With DFT (PBE), we obtain for FeCdIn8 (C222) (+5.4% shear strain between [010] and [100]) a density of states within about 0.2 eV of the Fermi level of 0.566 states/eV per atom, a spin polarisation near the Fermi level of -29.28 % and a largest spin moment on one atom of 1.725 μB.

Calculations on La2NiZnSb4 (P-4m2) (-2.4% biaxial strain in the (110) plane, other dimensions held) with DFT (PBEsol) yield a density of states within about 0.2 eV of the Fermi level of 0.306 states/eV per atom, an energy relative to the unstrained cell of 16.17 meV/atom and a mean in-plane stress, positive in tension of -4.727 GPa.

Calculations on ZrTi<sub>5</sub>C<sub>2</sub>N<sub>2</sub> (C2) with DFT (PBEsol) yield a density of states within about 0.2 eV of the Fermi level of 0.757 states/eV per atom.

Calculations on La2TiFeO6 (P4/mmm) with DFT (r2SCAN) yield a density of states within about 0.2 eV of the Fermi level of 0.228 states/eV per atom, a spin polarisation near the Fermi level of -99.60 % and a largest spin moment on one atom of 3.832 μB.

Calculations on TiTaVSi<sub>6</sub> (P2) (biaxial ε<sub>∥</sub> = -2%, (001) plane) with DFT (PBE) yield a density of states within about 0.2 eV of the Fermi level of 0.282 states/eV per atom, an energy relative to the unstrained cell of 15.49 meV/atom and a mean in-plane stress, positive in tension of -9.293 GPa.

With DFT (r2SCAN), we obtain for MoP (molybdenum monophosphide) (P-6m2) a density of states within about 0.2 eV of the Fermi level of 0.372 states/eV per atom and a mean Fermi velocity of 6.418 10⁵ m/s.

With PW91, we obtain for CoNiAl<sub>2</sub> (Cmmm) (biaxial ε<sub>∥</sub> = +1%, (001) plane) a density of states within about 0.2 eV of the Fermi level of 0.586 states/eV per atom.

With DFT (LDA), we obtain for CuO (copper(II) oxide) (P4<sub>2</sub>/mmc) (P = 8 GPa) a density of states within about 0.2 eV of the Fermi level of 0.555 states/eV per atom and a mean Fermi velocity of 3.012 10⁵ m/s.

Calculations on Si4C3Ge (Amm2) with DFT (r2SCAN) yield a density of states within about 0.2 eV of the Fermi level of 0.092 states/eV per atom.

With DFT (LDA), we obtain for Pt<sub>2</sub>AgZn (P4/mmm) a density of states within about 0.2 eV of the Fermi level of 0.323 states/eV per atom and a mean Fermi velocity of 9.407 10⁵ m/s.

Calculations on Ca<sub>2</sub>GaSn (Amm2) with DFT (PBEsol) yield a density of states within about 0.2 eV of the Fermi level of 0.324 states/eV per atom and a mean Fermi velocity of 4.353 10⁵ m/s.

With DFT (LDA), we obtain for BaHg<sub>2</sub>P<sub>2</sub> (I4/mmm) a density of states within about 0.2 eV of the Fermi level of 0.370 states/eV per atom.

With DFT (PBEsol), we obtain for Zn<sub>3</sub>Ag<sub>3</sub>AsP<sub>2</sub> (P-6) a density of states within about 0.2 eV of the Fermi level of 0.291 states/eV per atom.

With DFT (PBE), we obtain for B2 TiAl (Pm-3m) a density of states within about 0.2 eV of the Fermi level of 1.139 states/eV per atom and a mean Fermi velocity of 2.743 10⁵ m/s.

With revTPSS, we obtain for PdCd<sub>3</sub> (Pm-3m) (ε = +3% along [001], all other strain components zero) a density of states within about 0.2 eV of the Fermi level of 0.309 states/eV per atom and a mean Fermi velocity of 11.70 10⁵ m/s.

Calculations on alabandite (manganese monosulfide) with DFT (PBEsol) (remark: not the ground state) yield a density of states within about 0.2 eV of the Fermi level of 0.614 states/eV per atom, a mean Fermi velocity of 5.850 10⁵ m/s, a spin polarisation near the Fermi level of -20.70 % and a largest spin moment on one atom of 3.765 μB. In the lab, it shows an ordered moment of 5 μB (α, for Mn, 4.2 K).

Calculations on fluorite-type cobalt disilicide (Fm-3m) with DFT (PBEsol) yield a density of states within about 0.2 eV of the Fermi level of 0.338 states/eV per atom and a mean Fermi velocity of 7.534 10⁵ m/s.

Calculations on B<sub>3</sub>AlP<sub>2</sub>Sb<sub>2</sub> (Amm2) with DFT (r2SCAN) yield a density of states within about 0.2 eV of the Fermi level of 0.151 states/eV per atom.

With rSCAN, we obtain for CoRu<sub>3</sub> (P-6m2) (using the CoCu<sub>3</sub> cell parameters) a density of states within about 0.2 eV of the Fermi level of 0.989 states/eV per atom, a mean Fermi velocity of 4.584 10⁵ m/s, a spin polarisation near the Fermi level of -13.34 % and a largest spin moment on one atom of 1.553 μB.

Calculations on TiTaGe<sub>2</sub>Si<sub>2</sub> (C2) with DFT (PBEsol) yield a density of states within about 0.2 eV of the Fermi level of 0.293 states/eV per atom.

Calculations on VNbO<sub>4</sub> (Cmmm) (ε = +2.4% along [100], all other strain components zero) with DFT (PBEsol) yield a density of states within about 0.2 eV of the Fermi level of 0.537 states/eV per atom, a spin polarisation near the Fermi level of 81.61 %, a largest spin moment on one atom of 1.491 μB, an energy relative to the unstrained cell of 9.384 meV/atom and a uniaxial stress, positive in tension of 11.88 GPa.

With DFT (PBE), we obtain for MnNi<sub>2</sub>Ge<sub>2</sub> (Cmcm) (biaxial ε<sub>∥</sub> = -1%, (100) plane) (remark: doubtful) a density of states within about 0.2 eV of the Fermi level of 1.557 states/eV per atom, an energy relative to the unstrained cell of 1.430 meV/atom and a mean in-plane stress, positive in tension of -1.595 GPa.

Calculations on LaY (R-3m) (at 4 GPa) with DFT (LDA) yield a density of states within about 0.2 eV of the Fermi level of 1.032 states/eV per atom and an enthalpy relative to the P-6m2 structure of -62.38 meV/atom.

With DFT (PBEsol), we obtain for AlCu (Pmmn) (biaxial ε<sub>∥</sub> = +1.2%, (010) plane) a density of states within about 0.2 eV of the Fermi level of 0.270 states/eV per atom and a mean Fermi velocity of 8.284 10⁵ m/s.